Calculated properties

SrMo₂Si₂C [#123], +1.2% shear deformation between [100] and [001] / DFT-r2SCAN / density of states within about 0.2 eV of the Fermi level: 0.418 states/eV per atom / energy relative to the unstrained cell: 0.681 meV/atom / shear stress: 1.096 GPa
aluminum monotelluride (AlTe) [#225], under uniaxial strain of -0.75% in the [001] direction / DFT-r2SCAN / density of states within about 0.2 eV of the Fermi level: 0.432 states/eV per atom / mean Fermi velocity: 9.913 10⁵ m/s / energy relative to the unstrained cell: 0.356 meV/atom / uniaxial stress, positive in tension: -0.724 GPa
Mo2VSi6 [C222] / LAK / density of states within about 0.2 eV of the Fermi level: 0.286 states/eV per atom
CuSnBi [#186], at 1 GPa / DFT-r2SCAN / density of states within about 0.2 eV of the Fermi level: 0.384 states/eV per atom